Calculated properties

Task: estimate the hybrid DFT (HSE06) result for AgZn2AlSe4 (space group I-42m).
Answer: highest principal lattice thermal conductivity at 300 K from the Peierls–Boltzmann equation with the HSE06 hybrid functional 3.71 W m⁻¹ K⁻¹

Q: What does hybrid DFT (HSE06) give for YPaO4 (space group P4/mmm) (temperature: 300)?
A: The highest principal lattice thermal conductivity at 300 K from the Peierls–Boltzmann equation with the HSE06 hybrid functional is 11.73 W m⁻¹ K⁻¹, the mean lattice contribution to the thermal conductivity at 300 K with all elements monoisotopic (Boltzmann equation, HSE06) is 10.93 W m⁻¹ K⁻¹, the HSE06-BTE ratio of four-phonon to total scattering for heat-conducting modes at T = 300 K is 4.0 %, the phonon mean-free-path at a normalised accumulated thermal conductivity of 0.5 at 300 K (Peierls–Boltzmann equation, HSE06) is 10.4 nm, the κ$_{ph}$(300 K) along a from HSE06 Boltzmann transport calculations is 11.73 W m⁻¹ K⁻¹ and the BTE-calculated LTC along the b axis at 300 K using HSE06 is 11.73 W m⁻¹ K⁻¹.

Task: estimate the hybrid DFT (HSE06) result for the iridium sulfide Ir$_2$S$_3$ (space group Pbcn) (temperature: 300).
Answer: highest principal lattice thermal conductivity at 300 K from the Peierls–Boltzmann equation with the HSE06 hybrid functional 46.16 W m⁻¹ K⁻¹, mean lattice contribution to the thermal conductivity at 300 K with all elements monoisotopic (Boltzmann equation, HSE06) 42.16 W m⁻¹ K⁻¹, HSE06-BTE ratio of four-phonon to total scattering for heat-conducting modes at T = 300 K 3.1 %, phonon mean-free-path at a normalised accumulated thermal conductivity of 0.5 at 300 K (Peierls–Boltzmann equation, HSE06) 176.3 nm, κ$_{ph}$(300 K) along a from HSE06 Boltzmann transport calculations 32.79 W m⁻¹ K⁻¹ and BTE-calculated LTC along the b axis at 300 K using HSE06 46.16 W m⁻¹ K⁻¹

Q: What does hybrid DFT (HSE06) give for Ca2Tm3As3TeS (space group Cm) (temperature: 300)?
A: The highest principal lattice thermal conductivity at 300 K from the Peierls–Boltzmann equation with the HSE06 hybrid functional is 5.88 W m⁻¹ K⁻¹, the mean lattice contribution to the thermal conductivity at 300 K with all elements monoisotopic (Boltzmann equation, HSE06) is 4.17 W m⁻¹ K⁻¹, the HSE06-BTE ratio of four-phonon to total scattering for heat-conducting modes at T = 300 K is 7.0 %, the phonon mean-free-path at a normalised accumulated thermal conductivity of 0.5 at 300 K (Peierls–Boltzmann equation, HSE06) is 53.1 nm, the κ$_{ph}$(300 K) along a from HSE06 Boltzmann transport calculations is 2.96 W m⁻¹ K⁻¹ and the BTE-calculated LTC along the b axis at 300 K using HSE06 is 5.88 W m⁻¹ K⁻¹.